| formula | system | functional | remark | result |
|---|---|---|---|---|
| t-Hf0.5Zr0.5O2 (P42/nmc) | epitaxially strained to the (111) plane of the polar phase at -3% biaxial strain, in its own lowest-energy orientation, single Hf16Zr16O64 SQS | r²SCAN+rVV10 | the tetragonal cell is distorted, and is tetragonal only on average | effective coordination number of Hf 6.1; mean bond length of Hf 2.114 Å; effective coordination number of Zr 6.1; mean bond length of Zr 2.124 Å; effective coordination number of O 3.1; mean bond length of O 2.122 Å |
| antipolar o-phase of HfO2 with space group P 2_1/b 2_1/c 2_1/a (Pbca) | epitaxially strained to the (111) plane of the polar phase at +1% biaxial strain, in its own lowest-energy orientation | r²SCAN+rVV10 | - | effective coordination number of Hf 6.9; mean bond length of Hf 2.143 Å; effective coordination number of O 3.5; mean bond length of O 2.141 Å |